Sc4TaRu5 (space group P4/mmm) was studied in r²SCAN, where its formation energy per atom equals -0.62 eV per atom. monoclinic Ba2NbF8 (space group Cm, No. 8) was studied in r²SCAN, where its net spin moment equals 0.00 μB per atom. Within r²SCAN, against HSE06's band edges, a N(O) center in NZP-type BaTi4(PO4)6 is found to have a classical barrier for nonradiative carrier capture of 0.31 eV and an acceptor-related emission peak energy of 1.21 eV. A (0 0 1)-oriented surface of tetragonal Cu4ZrTe4 (space group I-42m, No. 121) was studied in r²SCAN, where its surface formation energy equals 0.46 J/m². rhombohedral P4N3Cl11 (space group R3, No. 146) was studied in r²SCAN+rVV10, where its hole polaron level depth (ε_pol − E_VBM) equals 2.28 eV and its self-trapping energy of the hole polaron equals 0.722 eV. Within r²SCAN+rVV10, trigonal CuAlP2Se6 (space group P312, No. 149) is found to have a computed electronic band gap of 1.00 eV. A (1 0 0)-oriented surface of orthorhombic ThNi5Si3 (space group Cmcm, No. 63) (NM calculation) was studied in r²SCAN, where its surface formation energy equals 2.14 J/m². Within r²SCAN, a (01-15)-oriented surface of rhombohedral Mn3Co4Si (space group R-3m, No. 166) is found to have a surface formation energy of 2.58 J/m². K2NiF4-type Ca2GeO4 (space group I4/mmm) was studied in derived from HSE06, and from the study of self-trapping (r²SCAN, with the carrier's self-interaction removed), with any spin-orbit correction, where its computed conduction band minimum relative to the small hole polaron level, with any spin-orbit correction to E_g equals 3.10 eV. Sr16Zn7PbP16 (space group P1) was studied in HSEsol, where its computed electronic band gap equals 0.94 eV. Within HSE, monoclinic Cu2Al2Se3S (space group C2, No. 5) is found to have a volume of 21.1 A^3/atom. Within r²SCAN, cubic Au2O (aurous oxide) (space group Pn-3m, No. 224) is found to have a mass per unit volume of 12.86 g cm⁻³ and an E_coh of 3.14 eV per atom. Within r²SCAN, the (001) surface of HoRh4Si2 (space group Pnma) is found to have a surface formation energy of 1.87 J/m². Within DD-r²SCANH with spin-orbit coupling, monoclinic LaYO2(O2) (space group Cm, No. 8) is found to have a computed electronic band gap of 6.55 eV. In the lab, Ba3NiNb2O9 (P-3m1) shows a density of 6.554 g/cm³ (1:2 ordered hexagonal perovskite, theoretical density from lattice parameters). triple perovskite barium nickel niobate was studied in r²SCAN, where its mass per unit volume equals 6.54 g cm⁻³, its formation energy with respect to competing phases equals -42 meV per atom and its E_coh equals 6.24 eV per atom. Within r²SCAN, monoclinic Ni2Te3O8 (space group C2/c, No. 15) is found to have a net spin moment of 0.00 μB per atom. Within r²SCAN+rVV10, a (1 1 0)-oriented surface of triclinic Hg8Zn3FeTe12 (space group P1, No. 1) (remark: may be polar) is found to have a surface formation energy of 0.39 J/m². Within r²SCAN, the (001) surface of Sr2YAg5S6 (space group C2/m) (remark: may be polar) is found to have a surface formation energy of 0.61 J/m². Within r²SCAN+rVV10, monoclinic K16Si8PoSe7S16 (space group Cm, No. 8) is found to have a formation energy per atom of -1.22 eV per atom. Within r²SCAN, tetragonal Ta5Mo3 (space group P4/mmm, No. 123) is found to have an rms group velocity of electrons at the Fermi energy of 5.77 10⁵ m/s, a plasma energy along the a direction of 7.34 eV, a b-axis plasma frequency of 7.34 eV and an intraband plasma frequency for c-axis polarisation of 5.44 eV. Within the study of adsorption in BEEF-vdW (on RPBE's structures), the (10-11) surface of TaBeB (space group P-6m2) is found to have a BEEF-vdW ensemble spread of the H* binding energy of 0.08 eV, a BEEF-vdW uncertainty in the adsorption energy of CO of 0.27 eV and a BEEF-vdW ensemble uncertainty in the adsorption energy difference between H and CO of 0.26 eV. Within r²SCAN, a C(i) center in orthorhombic Sc5WRu6 (space group Cmmm, No. 65) is found to have a C binding energy (one added atom) of -0.25 eV, a change in cell volume induced by one extra carbon atom of 11.1 Å3 and a M_tot(host cell + one C atom) − M_tot(host cell) of 0.00 μ_B. Within r²SCAN, a (1 1 1)-oriented surface of L12 lanthanum tristannide (space group Pm-3m, No. 221) is found to have a ΔE_ads of undissociated H2O at the r²SCAN level of -0.69 eV. Within r²SCAN+rVV10, rhombohedral ZnScGaO4 (space group R3m, No. 160) is found to have a bulk modulus of 189 GPa. Within r²SCAN, Sc8C3N (space group R-3m) is found to have a bulk modulus of 94 GPa. monoclinic La6Rh3Ir (space group P2_1/m, No. 11) was studied in r²SCAN+rVV10, where its mass per unit volume equals 7.97 g cm⁻³, its formation energy with respect to competing phases equals 46 meV per atom, its E_coh equals 5.69 eV per atom and its density of states at the Fermi level equals 0.59 per eV per atom. cubic Rb2TiTeO6 (space group Fm-3m, No. 225) was studied in HSE, where its computed electronic band gap equals 2.63 eV. In the lab, Cs2NaGdCl6 (Fm-3m) shows a density of 3.52 g/cm³. cesium sodium gadolinium chloride double perovskite was studied in r²SCAN, where its mass per unit volume equals 3.47 g cm⁻³, its formation energy with respect to competing phases equals -25 meV per atom and its E_coh equals 3.88 eV per atom. In experiments on Y2O3 (Ia-3), the band gap is 5.6 eV (approximate value). cubic Y2O3 (space group Ia-3) was studied in HSE, where its computed electronic band gap equals 5.65 eV. Within r²SCAN, tetragonal Sc4Ge2C (space group I4/mmm, No. 139) is found to have an elongation of the Wulff shape of 1, a Wulff shape flatness of 1.433, a proportion of the equilibrium particle surface occupied by the dominant facet type of 42 %, an average surface energy of the equilibrium crystal shape of 1.22 J/m², a formation energy of a 5-nanometer particle of -0.689 eV per atom and an equilibrium crystal shape (ECS) sphericity Ψ of 0.86. La2SiO4Se (space group Pbcm) was studied in HSE, where its formation energy per atom equals -3.21 eV per atom. tetragonal CaRh4P3 (space group P4/mmm, No. 123) was studied in r²SCAN, where its net spin moment equals 0.00 μB per atom.